elementary step *PH → *H + *P on the Al/Ru-terminated (110) surface of RuAl
functional: RPBE//rev-vdW-DF2
remark: not checked against measurements
energy change of the surface reaction, each species adsorbed on its own: -0.86 eV

MgO, Tc replacing Mg (Tc$_{Mg}$), net spin 3 μB at charge +2 and 2 μB at charge +1
functional: DFT (r2SCAN)
ΔQ (+2/+1): 1.03 amu^½ Å
largest single-atom relaxation between charge states +2 and +1: 0.09 Å

amorphous InGaZnO$_{4}$ with a low mass density of 4.75 g cm⁻³, hydroxyl's H at interstitial H (charge +1)
functional: DFT (r2SCAN)
remark: such values missed their lab check, which had only other elements; a learned potential made the glass; some sites aren't minima in HSE06; some sites include a lasting rearrangement of the glass
²H nuclear quadrupole coupling constant C_Q (mean absolute value, 33 sites): 0.255 MHz
lower end of the range of ²H C_Q magnitudes at 33 sites: 0.116 MHz
unsigned quadrupolar coupling C_Q of the ²H nucleus, greatest value among 33 sites: 0.312 MHz
1σ variation over 33 sites in the unsigned ²H NMR quadrupolar coupling C_Q: 0.048 MHz

reaction SiH$_{4}$* → SiH$_{3}$* + H* on Co/Si-terminated CoSi(100) precovered with 1.9 (Cp) per nm², 1.56 nm² cell
functional: optB88-vdW//rev-vdW-DF2
remark: the same calculation in rev-vdW-DF2 missed its lab check on clean surfaces' barriers; the clean surface's value is doubtful; the clean surface's cell may differ in width
coverage-induced shift of the transition-state energy from its clean-surface value, both relative to the gas phase: -0.05 eV